DFT results

| crystal | symmetry | system | functional | remark | electron affinity (EA) [eV] |
|---|---|---|---|---|---|
| In2AlP3 | Cmc21, orthorhombic | (110) face, 8.0 Å film | LDA | - | 4.01 |
| BaScCuTe3 | P21/m, monoclinic | (001) face, 9.2 Å film | PBEsol | - | 3.97 |
| KIrF6 | R-3m | (11-20) surface, 15.2 Å film | r2SCAN+rVV10 | - | 7.21 |
| AgSbS | Pnma, orthorhombic | (100) face, 6.2 Å film | r2SCAN+D3(BJ)-ATM | - | 4.36 |
| AlBiSe | - | ultrathin sheet | r2SCAN+D3(BJ) | - | 3.08 |
| Cs2K2HgSb2 | R-3m, rhombohedral | (11-20) face, 12.2 Å film | r2SCAN | - | 1.84 |
| KF | Pm-3m | (110) surface, 13.5 Å film | LAK | - | 0.38 |
| MgPb2SSe2 | Imm2, orthorhombic | (100) face, 10.2 Å film | HSE06 | - | 3.71 |
| Sb2SeTe2 | - | ultrathin sheet | HSE06 | - | 4.55 |
| La2OSe2 | Cmc21 | (110) surface, 4.0 Å film | HSE06 | - | 2.35 |
| SrZnSi | P63/mmc | (11-20) surface, 8.5 Å film | LDA | - | 3.33 |
| Cs2AgFeCl6 double perovskite | - | (110) face, 7.1 Å film | PBEsol | not the ground state | 5.54 |